DFT results

According to r²SCAN+U, LiBaPuBr6 (P-31c) has a computed lowest direct bandgap of 2.01 eV and a computed band gap with SOC of 1.86 eV.
According to r²SCAN+rVV10, Tl3PaV2Se6 (C2/m) has a computed lowest direct bandgap of 0.72 eV and a computed band gap with SOC of 0.52 eV.
According to DFT (r2SCAN), ZnNi(CN)4 (P42/mcm) has a computed lowest direct bandgap of 3.53 eV.
According to hybrid DFT (HSE06), Sr2La3PaN6 (C2/m) has a computed lowest direct bandgap of 1.65 eV, a computed band gap with SOC of 1.44 eV and a computed min. direct gap (incl. SOC) of 1.44 eV.
According to hybrid DFT (HSE06), Ra3CaTa2O9 (P-3m1) has a computed lowest direct bandgap of 5.01 eV, a computed band gap with SOC of 4.84 eV and a computed min. direct gap (incl. SOC) of 4.84 eV.
At the hybrid DFT (HSE06) level, SrTeO3·H2O (P2_1/c) shows a computed lowest direct bandgap of 5.21 eV, a computed band gap with SOC of 5.18 eV and a computed min. direct gap (incl. SOC) of 5.18 eV.
According to r²SCAN+rVV10, K3LaSb2Te6 (C2/m) has a computed lowest direct bandgap of 1.93 eV and a computed band gap with SOC of 1.64 eV.
According to hybrid DFT (HSE06), Ca4MgTe5 (R-3m) has a computed lowest direct bandgap of 3.18 eV, a computed band gap with SOC of 2.02 eV and a computed min. direct gap (incl. SOC) of 3.03 eV.
According to hybrid DFT (HSE06), Rb2PtNpO6 (I4/mmm) has a computed lowest direct bandgap of 0.35 eV.
According to hybrid DFT (HSE06), SmBiO4 (C2/c) (remark: 4f levels left out) has a computed lowest direct bandgap of 2.34 eV, a computed band gap with SOC of 2.28 eV and a computed min. direct gap (incl. SOC) of 2.36 eV.
At the hybrid DFT (HSE06) level, Cs2Ba2PuO6 (C2/m) shows a computed lowest direct bandgap of 2.67 eV.
According to hybrid DFT (HSE06), TiGeO4 (I-4m2) has a computed lowest direct bandgap of 4.28 eV and a computed band gap with SOC of 4.02 eV.
According to DFT (r2SCAN), LaPtF7 (P2_1/c) has a computed lowest direct bandgap of 3.12 eV and a computed band gap with SOC of 2.88 eV.
According to hybrid DFT (HSE06), PdF2-type nickel difluoride has a computed lowest direct bandgap of 5.94 eV. In experiments on NiF2 (P42/mnm), the band gap is 9.0 eV.
According to hybrid DFT (HSE06), Cs2HgZn2H6 (P-1) has a computed lowest direct bandgap of 3.93 eV, a computed band gap with SOC of 3.33 eV and a computed min. direct gap (incl. SOC) of 3.81 eV.
According to hybrid DFT (HSE06), RaSi4O9 (P-6c2) has a computed lowest direct bandgap of 6.21 eV, a computed band gap with SOC of 6.07 eV and a computed min. direct gap (incl. SOC) of 6.21 eV.